{"compound": "tetragonal MoSi2 (molybdenum disilicide)", "space_group": "I4/mmm", "system": "free-standing 1.26 nm diameter [100] nanowire, 30 atoms per repeat, as Mo10Si20", "method": "r2SCAN meta-GGA", "mean bond-length relaxation (d_relaxed − d_ideal)/d_ideal from the ideal cut [%]": -1.3, "maximum wire width measured from nucleus to nucleus [angstrom]": 11.7}
{"compound": "orthorhombic TiSi2 (titanium disilicide)", "space_group": "Fddd", "system": "free-standing 1 nm diameter [001] nanowire, with a the shortest axis and c the longest, 48 atoms per repeat, as Ti16Si32", "method": "r2SCAN meta-GGA", "remark": "partly reconstructed from the ideal cut; magnetic here, unlike the bulk, perhaps spuriously", "mean bond-length relaxation (d_relaxed − d_ideal)/d_ideal from the ideal cut [%]": 1.0, "maximum wire width measured from nucleus to nucleus [angstrom]": 9.4}
{"compound": "Ag", "space_group": "Fm-3m", "system": "free-standing 0.57 nm diameter [100] nanowire, 6 atoms per repeat", "method": "r2SCAN meta-GGA", "mean bond-length relaxation (d_relaxed − d_ideal)/d_ideal from the ideal cut [%]": -3.4, "maximum wire width measured from nucleus to nucleus [angstrom]": 4.1}
{"compound": "cubic TiN (titanium nitride)", "space_group": "Fm-3m", "system": "free-standing 0.48 nm diameter [111] nanowire, 14 atoms per repeat, as Ti7N7", "method": "r2SCAN meta-GGA", "remark": "magnetic here, unlike the bulk, perhaps spuriously", "mean bond-length relaxation (d_relaxed − d_ideal)/d_ideal from the ideal cut [%]": -6.8, "maximum wire width measured from nucleus to nucleus [angstrom]": 3.2}
{"compound": "hexagonal Co (cobalt)", "space_group": "P63/mmc", "system": "free-standing 0.58 nm diameter [0001] nanowire, 10 atoms per repeat", "method": "DFT (PBEsol)", "mean bond-length relaxation (d_relaxed − d_ideal)/d_ideal from the ideal cut [%]": -2.8, "maximum wire width measured from nucleus to nucleus [angstrom]": 4.9}
{"compound": "cubic NiSi2 (nickel disilicide)", "space_group": "Fm-3m", "system": "free-standing 1.02 nm diameter [110] nanowire, 24 atoms per repeat, as Ni8Si16", "method": "r2SCAN meta-GGA", "mean bond-length relaxation (d_relaxed − d_ideal)/d_ideal from the ideal cut [%]": -1.5, "maximum wire width measured from nucleus to nucleus [angstrom]": 9.3}
{"compound": "cubic Nb (niobium)", "space_group": "Im-3m", "system": "free-standing 1.09 nm diameter [110] nanowire, 24 atoms per repeat", "method": "r2SCAN meta-GGA", "remark": "magnetic here, unlike the bulk, perhaps spuriously", "mean bond-length relaxation (d_relaxed − d_ideal)/d_ideal from the ideal cut [%]": -2.7, "maximum wire width measured from nucleus to nucleus [angstrom]": 9.7}
{"compound": "cubic Rh (rhodium)", "space_group": "Fm-3m", "system": "free-standing 0.8 nm diameter [111] nanowire, 24 atoms per repeat", "method": "r2SCAN meta-GGA", "remark": "magnetic here, unlike the bulk, perhaps spuriously", "mean bond-length relaxation (d_relaxed − d_ideal)/d_ideal from the ideal cut [%]": -2.3, "maximum wire width measured from nucleus to nucleus [angstrom]": 7.4}
{"compound": "WC", "space_group": "P-6m2", "system": "free-standing 1.54 nm diameter [2-1-10] nanowire, 52 atoms per repeat, as W26C26", "method": "r2SCAN meta-GGA", "remark": "magnetic here, unlike the bulk, perhaps spuriously", "mean bond-length relaxation (d_relaxed − d_ideal)/d_ideal from the ideal cut [%]": -1.6, "maximum wire width measured from nucleus to nucleus [angstrom]": 13.9}
{"compound": "cubic Pt (platinum)", "space_group": "Fm-3m", "system": "free-standing 0.44 nm diameter [111] nanowire, 7 atoms per repeat", "method": "DFT (PBEsol)", "mean bond-length relaxation (d_relaxed − d_ideal)/d_ideal from the ideal cut [%]": -4.2, "maximum wire width measured from nucleus to nucleus [angstrom]": 3.0}
{"compound": "tetragonal TaP (tantalum phosphide)", "space_group": "I41md", "system": "free-standing 1.24 nm diameter [110] nanowire, 36 atoms per repeat, as Ta18P18", "method": "r2SCAN meta-GGA", "remark": "partly reconstructed from the ideal cut", "mean bond-length relaxation (d_relaxed − d_ideal)/d_ideal from the ideal cut [%]": 2.9, "maximum wire width measured from nucleus to nucleus [angstrom]": 13.1}
{"compound": "hexagonal Ru (ruthenium)", "space_group": "P63/mmc", "system": "free-standing 0.61 nm diameter [10-10] nanowire, 10 atoms per repeat", "method": "r2SCAN meta-GGA", "remark": "magnetic here, unlike the bulk, perhaps spuriously", "mean bond-length relaxation (d_relaxed − d_ideal)/d_ideal from the ideal cut [%]": -3.8, "maximum wire width measured from nucleus to nucleus [angstrom]": 5.4}
{"compound": "cubic NiAl (nickel monoaluminide)", "space_group": "Pm-3m", "system": "free-standing 0.42 nm diameter [111] nanowire, 6 atoms per repeat, as Al3Ni3", "method": "r2SCAN meta-GGA", "mean bond-length relaxation (d_relaxed − d_ideal)/d_ideal from the ideal cut [%]": -3.6, "maximum wire width measured from nucleus to nucleus [angstrom]": 2.4}
{"compound": "orthorhombic NiSi (nickel monosilicide)", "space_group": "Pnma", "system": "free-standing 0.8 nm diameter [010] nanowire, 14 atoms per repeat, as Ni7Si7", "method": "r2SCAN meta-GGA", "remark": "partly reconstructed from the ideal cut; magnetic here, unlike the bulk, perhaps spuriously", "mean bond-length relaxation (d_relaxed − d_ideal)/d_ideal from the ideal cut [%]": 0.4, "maximum wire width measured from nucleus to nucleus [angstrom]": 7.0}
{"compound": "cubic Cu (copper)", "space_group": "Fm-3m", "system": "free-standing 0.76 nm diameter [110] nanowire, 10 atoms per repeat", "method": "r2SCAN meta-GGA", "mean bond-length relaxation (d_relaxed − d_ideal)/d_ideal from the ideal cut [%]": -1.4, "maximum wire width measured from nucleus to nucleus [angstrom]": 6.4}
{"compound": "cubic RuAl (ruthenium aluminide)", "space_group": "Pm-3m", "system": "free-standing 1.33 nm diameter [111] nanowire, 54 atoms per repeat, as Al27Ru27", "method": "r2SCAN meta-GGA", "remark": "magnetic here, unlike the bulk, perhaps spuriously", "mean bond-length relaxation (d_relaxed − d_ideal)/d_ideal from the ideal cut [%]": -1.0, "maximum wire width measured from nucleus to nucleus [angstrom]": 11.9}
{"compound": "hexagonal Os (osmium)", "space_group": "P63/mmc", "system": "free-standing 0.87 nm diameter [10-10] nanowire, 20 atoms per repeat", "method": "r2SCAN meta-GGA", "remark": "magnetic here, unlike the bulk, perhaps spuriously", "mean bond-length relaxation (d_relaxed − d_ideal)/d_ideal from the ideal cut [%]": -2.3, "maximum wire width measured from nucleus to nucleus [angstrom]": 7.3}
{"compound": "hexagonal MoP (molybdenum phosphide)", "space_group": "P-6m2", "system": "free-standing 0.92 nm diameter [10-10] nanowire, 26 atoms per repeat, as Mo13P13", "method": "r2SCAN meta-GGA", "remark": "magnetic here, unlike the bulk, perhaps spuriously", "mean bond-length relaxation (d_relaxed − d_ideal)/d_ideal from the ideal cut [%]": -1.0, "maximum wire width measured from nucleus to nucleus [angstrom]": 8.3}
{"compound": "hexagonal NbSi2 (niobium disilicide)", "space_group": "P6222", "system": "free-standing 0.45 nm diameter [10-10] nanowire, 9 atoms per repeat, as Nb3Si6", "method": "r2SCAN meta-GGA", "remark": "partly reconstructed from the ideal cut", "mean bond-length relaxation (d_relaxed − d_ideal)/d_ideal from the ideal cut [%]": 1.8, "maximum wire width measured from nucleus to nucleus [angstrom]": 3.3}
{"compound": "IrSi", "space_group": "Pnma", "system": "free-standing 0.47 nm diameter [010] nanowire, 4 atoms per repeat, as Ir2Si2", "method": "r2SCAN meta-GGA", "mean bond-length relaxation (d_relaxed − d_ideal)/d_ideal from the ideal cut [%]": -5.5, "maximum wire width measured from nucleus to nucleus [angstrom]": 3.3}
{"compound": "hexagonal TaN (tantalum nitride)", "space_group": "P-6m2", "system": "free-standing 0.44 nm diameter [0001] nanowire, 4 atoms per repeat, as Ta2N2", "method": "r2SCAN meta-GGA", "remark": "magnetic here, unlike the bulk, perhaps spuriously", "mean bond-length relaxation (d_relaxed − d_ideal)/d_ideal from the ideal cut [%]": -7.9, "maximum wire width measured from nucleus to nucleus [angstrom]": 3.7}
{"compound": "cubic CoSi2 (cobalt disilicide)", "space_group": "Fm-3m", "system": "free-standing 0.85 nm diameter [100] nanowire, 24 atoms per repeat, as Co8Si16", "method": "r2SCAN meta-GGA", "remark": "magnetic here, unlike the bulk, perhaps spuriously", "mean bond-length relaxation (d_relaxed − d_ideal)/d_ideal from the ideal cut [%]": -0.5, "maximum wire width measured from nucleus to nucleus [angstrom]": 8.0}
{"compound": "cubic Al (aluminum)", "space_group": "Fm-3m", "system": "free-standing 1.51 nm diameter [100] nanowire, 45 atoms per repeat", "method": "r2SCAN meta-GGA", "mean bond-length relaxation (d_relaxed − d_ideal)/d_ideal from the ideal cut [%]": -0.7, "maximum wire width measured from nucleus to nucleus [angstrom]": 14.0}
{"compound": "cubic RhAl (rhodium aluminide)", "space_group": "Pm-3m", "system": "free-standing 0.8 nm diameter [110] nanowire, 16 atoms per repeat, as Al8Rh8", "method": "r2SCAN meta-GGA", "mean bond-length relaxation (d_relaxed − d_ideal)/d_ideal from the ideal cut [%]": -2.0, "maximum wire width measured from nucleus to nucleus [angstrom]": 6.6}